DFT results

Task: estimate the r2SCAN+U result for a disordered solid solution of Sr2V0.25Cr0.75O4 (space group I4/mmm).
Answer: average sphere-integrated spin moment magnitude per Cr atom 1.84 Bohr magnetons

Task: estimate the DFT-r2SCAN result for a disordered solid solution of Hf(Mn0.75Al0.25)2 (space group P6_3/mmc).
Answer: average sphere-integrated spin moment magnitude per Hf atom 0.22 Bohr magnetons and average sphere-integrated spin moment magnitude per Mn atom 3.15 Bohr magnetons

Q: What does DFT-r2SCAN give for a random alloy of Al3.75Ni0.25C3 (space group R-3m)?
A: The average sphere-integrated spin moment magnitude per Ni atom is 1.18 Bohr magnetons.

Q: What does DFT-r2SCAN give for a disordered solid solution of SrHf0.5Ru0.5O3 (space group I4/mcm) (remark: The cell didn't keep the structure that is given, since the atoms of one kind of site moved 0.26 Å together, so its values are those of a distorted form)?
A: The average sphere-integrated spin moment magnitude per Ru atom is 1.13 Bohr magnetons and the average sphere-integrated spin moment magnitude per O atom is 0.08 Bohr magnetons.

Q: What does r2SCAN+U give for a disordered solid solution of LaTi0.875Ga0.125O3 (space group Pnma)?
A: The average sphere-integrated spin moment magnitude per Ti atom is 0.65 Bohr magnetons.

Q: What does DFT-r2SCAN give for a disordered solid solution of Ga0.75Mo0.25N (space group P6_3mc)?
A: The average sphere-integrated spin moment magnitude per Mo atom is 0.21 Bohr magnetons.

Task: estimate the r2SCAN+U result for a disordered solid solution of Ta2V0.5Cr0.5O6 (space group P4_2/mnm).
Answer: average sphere-integrated spin moment magnitude per Cr atom 3.07 Bohr magnetons and average sphere-integrated spin moment magnitude per V atom 2.15 Bohr magnetons

Q: What does DFT-r2SCAN give for a random alloy of YSi0.233Ga0.767 (space group Cmcm)?
A: The average sphere-integrated spin moment magnitude per Y atom is 0.11 Bohr magnetons.

Q: What does r2SCAN+U give for a disordered solid solution of W0.25Rh0.75O2 (space group P4_2/mnm)?
A: The average sphere-integrated spin moment magnitude per Rh atom is 0.27 Bohr magnetons, the average sphere-integrated spin moment magnitude per W atom is 0.27 Bohr magnetons and the average sphere-integrated spin moment magnitude per O atom is 0.08 Bohr magnetons.

Task: estimate the r2SCAN+U result for a random alloy of VFeO3 (space group R-3c).
Answer: average sphere-integrated spin moment magnitude per V atom 1.42 Bohr magnetons, average sphere-integrated spin moment magnitude per Fe atom 3.87 Bohr magnetons and average sphere-integrated spin moment magnitude per O atom 0.08 Bohr magnetons

Task: estimate the r2SCAN+U result for a disordered solid solution of BaMo0.5Sn0.5(PO4)2 (space group P-1).
Answer: average sphere-integrated spin moment magnitude per Mo atom 1.11 Bohr magnetons

Q: What does DFT-r2SCAN give for a disordered solid solution of Al0.75Mo0.25N (space group P6_3mc)?
A: The average sphere-integrated spin moment magnitude per Mo atom is 0.21 Bohr magnetons.

Task: estimate the DFT-r2SCAN result for a random alloy of Cu0.733Pd0.267RhO2 (space group R-3m).
Answer: average sphere-integrated spin moment magnitude per Pd atom 0.10 Bohr magnetons

Task: estimate the r2SCAN+U result for a disordered solid solution of Ni0.25Mg0.75WO4 (space group P2/c).
Answer: average sphere-integrated spin moment magnitude per Ni atom 1.71 Bohr magnetons

Q: What does DFT-r2SCAN give for a disordered solid solution of Ti2.5V2.5Se4 (space group I4/m)?
A: The average sphere-integrated spin moment magnitude per Ti atom is 0.67 Bohr magnetons and the average sphere-integrated spin moment magnitude per V atom is 1.68 Bohr magnetons.

Q: What does DFT-r2SCAN give for a random alloy of Co0.733Rh0.267Al (space group Pm-3m)?
A: The average sphere-integrated spin moment magnitude per Co atom is 0.68 Bohr magnetons and the average sphere-integrated spin moment magnitude per Rh atom is 0.07 Bohr magnetons.